Br2INa in R-3m, no. 166 was studied in DD-RSH-CAM, where its calculated band gap equals 3.34 eV.
C2TiV3 in P3m1, no. 156 was studied in LDA, where its calculated band gap equals 0.00 eV.
InPdSr in P-6m2, no. 187 was studied in HSE06, where its calculated band gap equals 0.00 eV.
NaInSe2 in I-42d was studied in HSE06, where its calculated band gap equals 2.41 eV.
Sn2Pb5Si in R3m was studied in PBEsol, where its calculated band gap equals 0.00 eV.
Within LDA, CN2O2Y2 in P-3m1, no. 164 (-1.5% biaxial strain in the (0001) plane) is found to have a calculated band gap of 3.80 eV.
RuTi2W2 in I4/mmm, no. 139 was studied in HSE06, where its calculated band gap equals 0.00 eV.
CsKRb2S2 in P-4m2, no. 115 (+2.4% uniaxial strain along [100]) was studied in DSH, where its calculated band gap equals 4.35 eV.